We ran HSE06+D3 on W2MoSeS3Te2 [Cm, No. 8] and found that its energy of mixing from W2MoS4Te2 and W2MoSe4Te2 in the Cm structure is -7.074 meV/atom.
When W2MoSe3STe2 [Cm, No. 8] is calculated with HSE06+D3, the energy of mixing from W2MoS4Te2 and W2MoSe4Te2 in the Cm structure is 0.546 meV/atom.